[r2SCAN] zirconium at the coincidence-lattice interface of copper (111) with the nitrogen-terminated (0001) face of WC-type TaN, one solute atom per 0.66 nm², matched at 4:3 surface cells, rotated by 30°, TaN strained by -0.6% and -0.6% (remark: not checked against measurements; an idealized interface, with no sites tried inside the TaN; the two sides sheared, so it depends on the coverage): min E_seg vs. substitutional solute in bulk Cu (E_seg < 0: segregation favored) = -3.09 eV
[PBEsol] Ag at the Σ9 (221)[1-10] symmetric tilt grain boundary in fcc Cu, one solute atom per 0.77 nm² (remark: the same calculation in r2SCAN missed its lab check): min E_seg vs. substitutional solute in bulk Cu (E_seg < 0: segregation favored) = -0.22 eV
[r2SCAN] Ru segregant at the N-terminated Cu(111)/TiN(111) coincidence interface, substituting for Cu 0.4 Å from the interface plane, one solute atom per 0.66 nm², matched at 4:3 surface cells, rotated by 30°, TiN strained by -2.4% and -2.4% (remark: not checked against measurements; an idealized interface, with no sites tried inside the TiN; the two sides sheared, so it depends on the coverage): energy change on moving the solute from a substitutional site in bulk Cu to the segregation site = -0.08 eV